dehydrated amorphous SiO2 with 1.4 free OH groups per nm² and strained, exposed Si atoms, Si2H6 adsorbed, 1.45 nm² cell; transition-state theory on ωB97M-V//r²SCAN+rVV10 (remark: not checked against measurements; a lower, reacted state exists; one patch of a glass that a learned potential made; the slab has a lower form); Arrhenius E_des for intact molecular desorption at 250 °C 0.46 eV; common logarithm of k_des in s⁻¹ for the molecularly adsorbed species leaving intact at 150 °C 10.1; common logarithm of k_des in s⁻¹ for the molecularly adsorbed species leaving intact at 250 °C 11.2; common logarithm of k_des in s⁻¹ for the molecularly adsorbed species leaving intact at 350 °C 11.9; common logarithm of k_des in s⁻¹ for the molecularly adsorbed species leaving intact at 450 °C 12.4
NH2/NH-terminated amorphous Si3N4 (4.3 NH2/nm², 4.3 NH/nm²), RuO4 adsorbed on a full inhibitor layer of butyltrihydroxysilane (bound by Si(nBu)(OH)3 + NH2* → SiC4H11O3* + NH3; 3.4 per nm²), less one molecule per cell,, 1.16 nm² cell; transition-state theory on HSE06-D3(BJ)//r²SCAN+rVV10 (remark: not checked against measurements; one patch of a glass that a learned potential made; the reference layer relaxed to a lower form; the slab has a lower form; with estimated vibrations); Arrhenius E_des for intact molecular desorption at 250 °C 0.70 eV; common logarithm of k_des in s⁻¹ for the molecularly adsorbed species leaving intact at 150 °C 7.1; common logarithm of k_des in s⁻¹ for the molecularly adsorbed species leaving intact at 250 °C 8.7; common logarithm of k_des in s⁻¹ for the molecularly adsorbed species leaving intact at 350 °C 9.7